DFT results

r2SCAN predicts that the (201) facet of tetragonal HfCu4Si2 (hafnium copper silicide) (space group P4_2/mnm) has a work function of 4.6 eV.
a fit to the RPA's screening (on r2SCAN's bands) gives zircon (ZrSiO4) a range-separation parameter of the model dielectric function of 1.46 Å⁻¹.